DFT results

Within r²SCAN, Ba16Pt3Au5 (space group Cm) is found to have a Ba–Pt nearest-neighbor distance of 3.12 Å and a Ba–Au nearest-neighbor distance of 3.24 Å. Tl3Ho2ScS6 (space group C2/m) was studied in r2SCAN+rVV10, where its electron density-of-states effective mass equals 1.6 m0, its conduction-band effective DOS at room temperature equals 5.2e+19 cm^-3, its gap to the next-higher conduction band equals 0.15 eV, its valence-band hole effective mass equals 0.36 m0, its density of states effective mass of holes equals 0.42 m0 and its effective density of states for holes at room temperature equals 6.8e+18 cm^-3. tetragonal SrPtGa₃ (space group No. 107) was studied in r²SCAN, where its density of states at the Fermi energy including spin-orbit interaction equals 0.40 per eV per atom. Sr3Pt2Sn4 (space group C2/m) was studied in r²SCAN, where its Pt–Sn nearest-neighbor distance equals 2.69 Å, its Sr–Pt nearest-neighbor distance equals 3.15 Å and its Sr–Sn nearest-neighbor distance equals 3.19 Å.